Computed values

Au8Zn2Cd (space group C2/m, #12)
functional: r2SCAN meta-GGA
crystallographic density D_x: 16.02 g/cm^3
average nearest-neighbour interatomic distance: 2.725 Å
conventional unit-cell parameter β: 109.1 °
average distance from the Cd site to its 12 nearest neighbors: 2.954 Å

N (space group Immm, #71)
functional: r2SCAN+D3(BJ)
remark: doubtful
m_h* (harmonic average over directions): 5.628 m_0

RbKPb2Bi2 (space group P3m1, #156)
functional: r2SCAN+SOC
formation energy from the elements: -0.38 eV/atom

In5GaP4Sb2 (space group Cm), +1.6% biaxial strain in the (001) plane
functional: DFT (PBEsol)
strain energy E_s: 4.039 meV per atom
mean in-plane stress σ_∥ (positive = tensile): 1.480 GPa